First-principles data

With PBEsol ΔSCF on r²SCAN+rVV10 geometries, we obtain for a surface Si atom (bonded to 3 Si, and to O of the adsorbate; level with the adsorbate-free surface's top heavy atom) beside reacted trifluoroacetylacetone (enol) (turned into C5H6F3O2 (with H from the slab, on Si)) on Si(100)-(2×1), with one H on each dimer atom (coverage 0.85 per nm²) (remark: its lab check passed, but had no case like this; other products may be lower) a Si 2p3/2 core-electron binding energy (CEBE) from the adsorbate-free substrate's vacuum level on a scale anchored to one measured line of 104.87 eV and a silicon 2p3/2 core-electron binding energy shift (ΔCEBE) from the same level in the substrate of 0.88 eV. With PBEsol ΔSCF on r²SCAN+rVV10 geometries, we obtain for a surface Si atom (bonded to 3 O, and to F of the adsorbate; 0.9 Å below the adsorbate-free surface's top heavy atom) beside reacted NF3 (split into FNO (with O from the slab, with no bond to the surface) and 2 × F (on Si)) on dehydrated amorphous SiO2 with strained, exposed Si sites and 1.4 free OH/nm² (coverage 0.69 per nm²) (remark: its lab check passed, but had no case like this; one small patch, and a learned potential made the glass; the surface is metastable, as it has a lower form; other products may be lower) a Si 2p3/2 core-electron binding energy (CEBE) from the adsorbate-free substrate's vacuum level on a scale anchored to one measured line of 108.91 eV and a silicon 2p3/2 core-electron binding energy shift (ΔCEBE) from the same level in the substrate of 0.34 eV.